Calculated properties

hybrid DFT (HSE06) predicts that tetragonal HfO2 in P42/nmc with Al at 12.5% and Ti at 6.25% of the cation sites and O vacancies at 3.12% of the O sites for charge neutrality (relaxed lattice parameters and positions (zero stress), one Hf26Al4Ti2O62 SQS, no configurational averaging) (remark: not checked against measurements; the tetragonal cell is distorted, and is tetragonal only on average) has a minimum pseudocubic lattice parameter of 5.026 Å, a second-longest pseudocubic lattice parameter of 5.034 Å and a longest edge of the pseudocubic cell of 5.180 Å.
r2SCAN+rVV10 predicts that Hf0.5Zr0.5O2 (Pca2₁) (lattice-matched to the polar phase's (001) plane under -2% biaxial strain, own minimum-energy orientation, cation disorder from a single Hf16Zr16O64 SQS) (remark: not checked against measurements) has a minimum pseudocubic lattice parameter of 4.939 Å, a second-longest pseudocubic lattice parameter of 5.145 Å and a longest edge of the pseudocubic cell of 5.268 Å.
DFT (LDA) predicts that monoclinic ZrO2, space group P21/c, doped with lutetium (6.25% of cation sites) and containing 1.56% compensating oxygen vacancies (lattice-matched to the polar phase's (001) plane under -2% biaxial strain, own minimum-energy orientation, cation disorder from a single Zr30Lu2O63 SQS) (remark: not checked against measurements) has a minimum pseudocubic lattice parameter of 4.926 Å, a second-longest pseudocubic lattice parameter of 5.111 Å and a longest edge of the pseudocubic cell of 5.335 Å.
DFT (r2SCAN) gives Al:HfO2 in the antipolar Pbca phase, 6.25 cation% Al, with compensating V_O on 1.56% of O sites (lattice-matched to the polar phase's (001) plane under +3% biaxial strain, own minimum-energy orientation, cation disorder from a single Hf30Al2O63 SQS) (remark: not checked against measurements) a minimum pseudocubic lattice parameter of 4.879 Å, a second-longest pseudocubic lattice parameter of 5.161 Å and a longest edge of the pseudocubic cell of 5.401 Å.
hybrid DFT (HSE06) predicts that monoclinic Hf0.5Zr0.5O2, space group P21/c, doped with scandium (12.5% of cation sites) and containing 3.12% compensating oxygen vacancies (relaxed lattice parameters and positions (zero stress), one Hf14Zr14Sc4O62 SQS, no configurational averaging) (remark: not checked against measurements) has a minimum pseudocubic lattice parameter of 5.153 Å, a second-longest pseudocubic lattice parameter of 5.169 Å and a longest edge of the pseudocubic cell of 5.304 Å.
DFT-PBEsol gives polar orthorhombic (Pca21) HfO2 with Ca on 3.12% of the cation sites and compensating vacancies on 1.56% of the O sites (clamped to the polar phase's (111) plane at +1% biaxial strain, in its own lowest orientation, one quasi-random Hf31CaO63 cell) (remark: not checked against measurements) a minimum pseudocubic lattice parameter of 5.044 Å, a second-longest pseudocubic lattice parameter of 5.076 Å and a longest edge of the pseudocubic cell of 5.255 Å.
r2SCAN+rVV10 gives P42/nmc tetragonal HfO2, Er on 6.25% of cation sites, compensating O vacancies on 1.56% of O sites (lattice-matched to the polar phase's (111) plane under -2% biaxial strain, own minimum-energy orientation, cation disorder from a single Hf30Er2O63 SQS) (remark: not checked against measurements; the tetragonal cell is distorted, and is tetragonal only on average) a minimum pseudocubic lattice parameter of 5.066 Å, a second-longest pseudocubic lattice parameter of 5.082 Å and a longest edge of the pseudocubic cell of 5.202 Å.
DFT (LDA) gives polar orthorhombic Hf0.5Zr0.5O2 (space group 29) with cation-site Sc at 6.25% and compensating O vacancies on 1.56% of the O sublattice (lattice-matched to the polar phase's (001) plane under +2% biaxial strain, own minimum-energy orientation, cation disorder from a single Hf15Zr15Sc2O63 SQS) (remark: not checked against measurements) a minimum pseudocubic lattice parameter of 4.932 Å, a second-longest pseudocubic lattice parameter of 5.096 Å and a longest edge of the pseudocubic cell of 5.291 Å.
DFT (LDA) predicts that (La, Ta):ZrO2, antipolar orthorhombic Pbca, La/(all cations) = 12.5%, Ta/(all cations) = 12.5% (relaxed lattice parameters and positions (zero stress), one Zr24La4Ta4O64 SQS, no configurational averaging) (remark: not checked against measurements) has a minimum pseudocubic lattice parameter of 5.052 Å, a second-longest pseudocubic lattice parameter of 5.089 Å and a longest edge of the pseudocubic cell of 5.238 Å.
r2SCAN+rVV10 predicts that polar orthorhombic (Pca21) Hf0.5Zr0.5O2 with Al on 6.25% of the cation sites and compensating vacancies on 1.56% of the O sites (clamped to the polar phase's (111) plane at -1% biaxial strain, in its own lowest orientation, one quasi-random Hf15Zr15Al2O63 cell) (remark: not checked against measurements) has a minimum pseudocubic lattice parameter of 5.012 Å, a second-longest pseudocubic lattice parameter of 5.029 Å and a longest edge of the pseudocubic cell of 5.221 Å.
DFT (r2SCAN) predicts that tetragonal (P42/nmc) HfO2 with Cr on 6.25% of the cation sites and compensating vacancies on 1.56% of the O sites (stress-free, one quasi-random Hf30Cr2O63 cell) (remark: not checked against measurements; the tetragonal cell is distorted, and is tetragonal only on average) has a minimum pseudocubic lattice parameter of 5.061 Å, a second-longest pseudocubic lattice parameter of 5.078 Å and a longest edge of the pseudocubic cell of 5.233 Å.
r2SCAN+rVV10 gives Pbca ZrO2 with 6.25% Al cation-site substitution, 1.56% compensating O-site vacancies and 3.12% uncompensated O-site vacancies (relaxed lattice parameters and positions (zero stress), one Zr30Al2O61 SQS, no configurational averaging) (remark: not checked against measurements) a minimum pseudocubic lattice parameter of 5.021 Å, a second-longest pseudocubic lattice parameter of 5.057 Å and a longest edge of the pseudocubic cell of 5.215 Å.